First-principles data

Formula & Symmetry & System & Theory & Remark & Result \\
\hline
ordered Al$_{0.375}$In$_{0.375}$Ga$_{0.25}$P$_{0.25}$As$_{0.75}$ & Cm, #8 & - & HSE06 & doubtful: it includes the strain energy of another functional's geometry & energy of mixing from In3GaPAs3 and Al3GaPAs3 in the P3m1 structure 1.512 meV/atom \\
Nb5Se4 & I4/m & Ce substituting for Nb (12-fold site), 1 in 15 & PBEsol+U & - & density of states within about 0.4 eV of the Fermi level 0.667 states/eV per atom \\